| Formula | Symmetry | System | Functional | Remark | Result |
|---|---|---|---|---|---|
| cubic TiFe2Sn | Fm-3m, No. 225 | with the lattice vectors of TiRu2Sn | r2SCAN | doubtful | DOS near E_F (about ±0.2 eV) 1.132 states/eV per atom; average v_F 1.852 10⁵ m/s; degree of spin polarisation around E_F -67.34 %; maximum atom-resolved spin moment 2.636 Bohr magnetons |
| monoclinic Cd2Si2AsSb3 | C2, No. 5 | - | HSE06 | - | electron effective mass 0.07 m₀ |
| B2 RuAl | - | strained +3% in shear between [001] and [110] | PET-MAD-S 1.6 (machine-learned potential) | - | lowest Γ-point phonon frequency excluding acoustic modes (imaginary reported as negative) 300.3 cm⁻¹ |
| KAgAlF6 | C2 | - | HSE06 | - | atomic volume 16.2 Å^3/atom |